Simulation summary

## CsRhSe2 (space group P-3m1), (11-20) surface, 9.7 Å film
HSE results
theoretical band gap: 1.04 eV

## cubic TiRuRhZn (space group F4̄3m), (110) slab, d_slab = 8.5 Å
r²SCAN results
theoretical band gap: 0.00 eV

## double perovskite La₂NiTiO₆, (010) slab, d_slab = 8.3 Å
r²SCAN results
theoretical band gap: 1.90 eV

## full-Heusler Ba₂AuSb, (110) slab, d_slab = 8.6 Å
GW (G0W0@PBEsol) results
theoretical band gap: 1.12 eV

## monoclinic Au₂Ga₅ (space group C2/c), (001) slab, d_slab = 7.4 Å
HSE results
theoretical band gap: 0.00 eV

## ZrS2 (space group R-3m), sheet, 3 layers
HISS results
theoretical band gap: 2.25 eV
lab value: bulk ZrS2 (1T, P-3m1): band gap = 1.68 eV

## AgCu2Zn3 (space group P4/mmm), (110) surface, 6.0 Å film
N12 results
theoretical band gap: 0.00 eV

## MgScZr₂, slab model of the (110) surface, ≈9-Å-thick layer
GGA-PBEsol results
theoretical band gap: 0.00 eV

## monoclinic PbTiO₃ (space group C2/m), (010) slab, d_slab = 5.7 Å
r²SCAN results
theoretical band gap: 2.74 eV

## Au3SnBiSb (space group Cmcm)
optB88-vdW results
theoretical band gap: 0.00 eV

## monoclinic PbMn₂I₆ (space group C2/m), ultrathin sheet, 2-layer-thick film
HSE06+D3 results
theoretical band gap: 3.55 eV

## CoPtCuAl5 (space group P4mm)
r2SCAN+rVV10 results
theoretical band gap: 0.00 eV

## cubic CuPtSb (space group F4̄3m), (110) slab, d_slab = 12.9 Å
MGGAC results
theoretical band gap: 0.00 eV

## cubic VMo (space group Pm3̄m), (110) slab, d_slab = 6.4 Å
r2SCAN+rVV10 results
theoretical band gap: 0.00 eV

## tetragonal Sc₅Ag₄In (space group P4/mmm), (110) slab, d_slab = 9.6 Å
HSEsol results
theoretical band gap: 0.00 eV

## ScPd₅Ag₂, slab model of the (100) surface, ~8 Å slab cut parallel to {110} of the tetragonal parent structure, with Au occupying the outermost Ag sites
HSE results
theoretical band gap: 0.00 eV

## Hf3Zr3S2Se10 (space group Cm)
B3LYP results
theoretical band gap: 1.55 eV

## orthorhombic HfNiGe₂ (space group Pmn2₁), (100) slab, d_slab = 7.8 Å
DFT-LDA results
theoretical band gap: 0.00 eV

## tetragonal Hg₃STe₂ (space group I4̄m2), (100) slab, d_slab = 6.7 Å
N12-SX results
theoretical band gap: 1.08 eV

## hexagonal Zr₃Rh₂PdAl₃ (space group P6̄2m)
GGA-PBEsol results
theoretical band gap: 0.00 eV

## Y3PSb2 (space group Fmmm)
GGA-PBEsol results
theoretical band gap: 0.00 eV

## rhombohedral HfTiSnS₆ (space group R3), ultrathin sheet, 2-layer-thick film
HSE06+D3(BJ) results
remark: doubtful: the cells may differ in a second way, such as a distortion that only some of them made, so their differences needn't come from the stated change
theoretical band gap: 1.34 eV

## cubic Cu₃CoSe₄ (space group P4̄3m)
TM results
theoretical band gap: 0.00 eV

## tetragonal LaPtAlSi₂ (space group I4mm), (100) slab, d_slab = 13.0 Å
HISS results
theoretical band gap: 0.00 eV

## tetragonal Hf₅NbRh₄ (space group P4/mmm), (110) slab, d_slab = 4.7 Å
HSE results
theoretical band gap: 0.00 eV

## monoclinic CsAsH₂ (space group Cm), (010) slab, d_slab = 11.9 Å
HSE results
theoretical band gap: 2.52 eV

## monoclinic ZrTiC (space group C2/m), (001) slab, d_slab = 10.8 Å
PBEsol+DMFT results
theoretical band gap: 0.00 eV

## rhombohedral La₂Cu₂SO₃ (space group R3̄m)
PBEsol0 results
theoretical band gap: 4.12 eV

## orthorhombic LaMn₂SiN (space group Cmcm)
r²SCAN results
remark: not the ground state
theoretical band gap: 0.00 eV

## orthorhombic MgPtPd₄ (space group Cmmm), (100) slab, d_slab = 5.9 Å
r²SCAN results
theoretical band gap: 0.00 eV

## hexagonal Be₂Hf (space group P6/mmm), (112̄0) slab, d_slab = 3.8 Å
HSE results
theoretical band gap: 0.00 eV

## orthorhombic ordered Si₀.₅Ge₀.₂₅Sn₀.₂₅ (space group Ama2), (100) slab, d_slab = 10.0 Å, hydrogen termination
rev-vdW-DF2 results
theoretical band gap: 0.74 eV